Simulation summary

crystal	space group	case	method	remark	result
amorphous Al3O3N	-	reaction Al-O + H2O → Al-OH + H-O of one molecule with one Al-O bond, at one 1.74 Å bond picked for a low transition state, with the attacked Al bonded to 3 O and 1 N, and the leaving O to 3 Al at angles of 117° and 126° to the bond	r2SCAN+rVV10	barely checked against measurements; a learned potential made the glass; other bonds change too; probably about 0.2 eV too low, to judge by coupled cluster on molecules; the search is unsure in glasses with a metal; includes the molecule's move from another atom, where it may react more easily; the attacked bond doesn't fully break	E_act with respect to the molecule's most favorable state next to the bond 0.71 eV
cubic zirconium nitride	Fm-3m	Pt replacing Zr at the metal-centered coherent twin boundary (cations on the twin plane), (111),	r²SCAN	not checked against measurements; the reference site may not be converged; a lower structure may be missing	ΔE_seg (site adjacent to the fault plane, nearest position, negative = segregation favored) 0.155 eV; change in fault energy per 1% of sites, estimated for a dilute random solid solution 14.0 mJ/m²
gaseous IrBr(CO)3⁻	-	doublet, anion of: bromotricarbonyliridium	ωB97X-D3(BJ)	-	minimum Hirshfeld spin population on a single CO ligand 0.16; highest Hirshfeld spin density on any one CO ligand 0.25
W	Im-3m	slip by [001] on (100)	r²SCAN	-	Burgers vector magnitude of the slip 3.169 Å
rhombohedral indium gallium zinc oxide	R3m	Fe atom occupying a Zn lattice site, modeled as ordered, net defect charge +1 e, 2S = 5, defects at 1 × 10²⁶ m⁻³, scattering by free carriers omitted	PBEsol (partly with r2SCAN force constants) + T-matrix and Boltzmann transport	the same calculation in r2SCAN missed its lab check on dopants that give free carriers; leaves out scattering by the defect's spin or reorientation; the real, disordered material conducts heat much less well	avg. phonon-defect scattering rate (ΔM only, f = 0.5 THz) 0.00012 ns⁻¹; avg. phonon-defect scattering rate (ΔM only, f = 1 THz) 0.0020 ns⁻¹; avg. phonon-defect scattering rate (ΔM only, f = 1.5 THz) 0.011 ns⁻¹; avg. phonon-defect scattering rate (ΔM only, f = 2 THz) 0.051 ns⁻¹; avg. phonon-defect scattering rate (ΔM only, f = 3 THz) 0.88 ns⁻¹; avg. phonon-defect scattering rate (ΔM only, f = 4 THz) 2.8 ns⁻¹
isolated neutral O–Tl diatomic system	-	lowest potential curve found, separated-atom asymptote set to zero	scalar-relativistic CCSD(T)	not checked against measurements	V(r = 0.5 Å) 1016.4 eV; V(r = 0.6 Å) 564.4 eV; V(r = 0.7 Å) 327.2 eV
amorphous InGaZnO_x (In/Ga/Zn molar ratio 3/1/2)	-	O atom (bonded to 2 In and 1 Zn; 2.77 Å from the defect) at an O vacancy holding one H (charge -1; as H on metal; the missing O was bonded to 3 In and 1 Zn; nearest metals Zn at 1.7 Å, In at 2.1 Å, In at 2.4 Å, In at 2.5 Å and In at 3.5 Å)	r²SCAN	such values missed their lab check; a learned potential made the glass; it may ionize in a larger cell; metals trap two of the electrons, and in HSE06 such forms are almost never as stable as charge +1	¹⁷O quadrupole coupling C_Q (eQV_zz/h) 5.72 MHz; EFG asymmetry parameter η 0.83
reaction Ru(CH3CH)Cp(CO)2* → RuCp(CO)2* + CH3CH* on Ru(10-15)	-	-	r2SCAN+rVV10//rev-vdW-DF2	this method puts whole depositions too far uphill	reaction energy with each species adsorbed separately -1.44 eV
AlN(0001) surface (3/4 ML NH2 + 1/4 ML NH3 atop Al) bearing N-MoF5* formed from N-H* and MoF6 with release of HF	-	reaction MoF5* + H2 → MoHF4* + HF, cell footprint 1.00 nm², gas pressure set to 10 Pa	transition-state theory on r2SCAN+rVV10	not checked against measurements; a lower path may exist; the adsorbed by-product has given its proton to another atom; the polar slab has an unscreened field; the precursor's own reaction is doubtful; the reference surface relaxed to a lower form	lg(r_net / s⁻¹) per site, competing pathways excluded, T = 150 °C -12.7; lg(r_net / s⁻¹) per site, competing pathways excluded, T = 250 °C -10.0; lg(r_net / s⁻¹) per site, competing pathways excluded, T = 350 °C -8.1; lg(r_net / s⁻¹) per site, competing pathways excluded, T = 450 °C -6.8
EtCpH adsorbed on Al/Ni-terminated NiAl(110)	-	EtCpH: 1-ethylcyclopentadiene	r2SCAN+rVV10//rev-vdW-DF2	the same calculation in rev-vdW-DF2 missed its lab check	ΔE_ads (negative for stable adsorption) -0.92 eV; formation energy ΔE_f with respect to gaseous CH4 and H2 7.10 eV
TiN(111) with a complete NH monolayer at the would-be N positions	-	C atom (in C3H9Si; bonded to 3 H and Si; one of 3 alike) of the adsorbed product of the step N-H* + SiMe3(NMe2) → N-SiMe3* + HNMe2, adsorbed at an areal density of 1.08/nm²	r2SCAN ΔSCF on r2SCAN+rVV10 geometries	not checked against measurements; an idealized termination; the product may have lower forms	ΔBE_initial(C 1s) vs. C bonded to 3 H and Si in Me3SiNMe2(g), with Φ of the adsorbate-free surface added -0.58 eV
Zr adsorbed on free-standing single-layer 2H-MoS2	-	-	dielectric-dependent range-separated hybrid r2SCAN	the same atoms are lower as another defect; such values missed their lab check	(+/0) level relative to the valence band maximum 1.67 eV; (+/0) level's depth below the conduction band minimum 1.08 eV; vacuum-referenced (+1/0) charge transition level -4.99 eV; (0/-) level relative to the valence band maximum 2.61 eV; (0/-) level's depth below the conduction band minimum 0.14 eV; vacuum-referenced (0/-1) charge transition level -4.05 eV
amorphous Al2O3 surface bearing 7.2 OH groups per nm²	-	reaction O-H* + HfCl4 → O-HfCl3* + HCl, cell footprint 1.11 nm², gas pressure set to 10 Pa	transition-state theory on optB88-vdW//r2SCAN+rVV10	r2SCAN+rVV10 missed its lab check on sticking probabilities; one patch of a glass that a learned potential made; other bonds change too; the saddle may be that of another motion; the slab has a lower form	log10 of the reverse rate constant in s⁻¹ at 250 °C 12.7; log10 γ (γ = reaction probability per collision) at 250 °C 0.0
monoclinic HZO	P21	H atom occupying an O lattice site, ordered alloy structure, 2a position with a local environment of 2 Zr, 1 Hf and 1 O, site–neighbour distances averaging 2.21 Å	r2SCAN with HSE06 band edges	the carriers may be the host's own; a charge may not be stable; this method missed its lab check on levels	ZPL (h⁺ capture at q = 0) 4.83 eV; Franck–Condon relaxation energy on hole trapping by the 0 charge state 0.94 eV; mean phonon energy ħω for hole capture at q = 0 66 meV; lower bound on the Huang–Rhys factor S for hole capture in charge state 0 14.1; classical hole capture barrier from the configuration coordinate diagram (initial charge 0) 4.06 eV; photoluminescence linewidth at 300 K for recombination of a valence-band hole with the defect in charge state 0 0.63 eV
layered hexagonal AlN alloyed with Ca and Hf (12.5% and 12.5% of the cation sublattice, respectively), flat layers imposed	-	fully relaxed Al36Ca6Hf6N48 supercell, one special quasi-random structure	GGA-PBEsol	not checked against measurements	relative energy with respect to the wurtzite phase 126.4 meV per formula unit
Ta(OEt)5 adsorbed on α-cristobalite SiO2(101) with 4.9 single silanols per nm²	-	molecular adsorption, coverage 0.61 nm⁻²	ωB97M-V//r2SCAN+rVV10	the same calculation in r2SCAN+rVV10 missed its lab check; counts from the monomer, though the vapour can be largely dimers	binding energy to the surface (negative if bound) -1.60 eV
gaseous MoCl2(NH2)	-	name: amidodichloromolybdenum	binary-encounter-Bethe (BEB) theory on Hartree-Fock orbitals with an ωB97M-V threshold	not checked against measurements; Hartree-Fock's electronic state may differ from DFT's	σ_max (total electron-impact ionization) 13.1 Å²; electron energy at which the ionization cross section peaks 74 eV
reaction [Ga(H2O)6]³⁺ + C2H3N3 ⇌ [Ga(C2H3N3)(H2O)5]³⁺ + H2O in aqueous solution	-	ligand, in any protonation state: 1,2,4-triazole	PBE0-D3(BJ)/SMD//B3LYP-D4 with no outer waters	the same calculation in ωB97M-V/SMD missed its lab check; the method's mean absolute error on like measurements is 8.8 log units	log₁₀ K_bind (25 °C) 2.7
Si-O scission by HF(aq) in Si(OH)3-OTi(OH)3 (Ti silicate cluster)	-	explicit solvation by 3 further H2O, 1 mol dm⁻³ etchant, by an associative mechanism	ωB97M-V/C-PCM//B3LYP-D4	this method missed its lab check; the metal has fewer neighbors than in many solids, so may react far more easily than its film; the metal may hold too few waters; forms with a further bridge, which can be much lower, were left out	Gibbs free energy barrier at 25 °C (largest rise from the reactants or any preceding minimum) 54.1 kJ/mol; log10 of the per-bond transition state theory rate in s⁻¹ at 25 °C in 1 M etchant 3.3
Si(100)-(2×1), with one H on each dimer atom	-	etch step (*Si)SiI3 + I(g) → *Si• + SiI4(g) (I• breaking the last Si-Si back bond; once the site has reacted with 2 HI), 1.18 nm² cell	r2SCAN+rVV10	this method missed its lab check on barriers; a barrierless path may exist; a lower path may exist; its electronic state is in doubt; other bonds change too; semilocal DFT tends to lower or remove radicals' barriers; without the halogen atom's spin-orbit coupling	E_TS − E_separated reactants 0.72 eV
polar orthorhombic (Pca21) HfO2 with Sn on 3.12% of the cation sites	-	zero stress, one Hf31SnO64 SQS supercell, coherent switching, oxygen moving across the cation planes, Pbcm pathway	r2SCAN+rVV10	this method missed its lab check; real films switch at far lower fields	intrinsic coercive field for forward switching, from the steepest slope of the energy path 17.3 MV/cm; backward-switching intrinsic E_c, from the steepest gradient of the energy–polarization path 17.2 MV/cm
abstraction reaction HfI4 + H → HfI3 + HI in the gas phase	-	-	PBE0-D3(BJ)//ωB97X-D3(BJ)	the same calculation in ωB97M-V missed its lab check on activation energies; the saddle lies below the separated products; a lower saddle may exist; part of the path wasn't followed, so the barrier may be higher; strong spin-orbit coupling is left out	transition-state enthalpy at 298 K (relative to the separated reactants, doublet path) 43.5 kJ/mol
gas-phase reaction Rh(cod)Cp → Rh(cod) + Cp	-	cod: 1,5-cyclooctadiene	r2SCAN-D4//PBE0-D3(BJ)	not checked against measurements	heat of reaction, ΔH, at 298 K 382.6 kJ/mol
8-formula-unit anatase TiO2 cell containing 1 substitutional Mg_Ti and 2 interstitial H_i	-	relaxed to zero stress, lowest-energy configuration sampled, SG P1, axes as in ideal anatase, a ≤ b	DFT-LDA	the same calculation in PBEsol on the r2SCAN+rVV10 structure missed its lab check	optical dielectric constant along the a axis 6.34; ε_∞ along b 6.33; c-axis electronic dielectric constant 5.45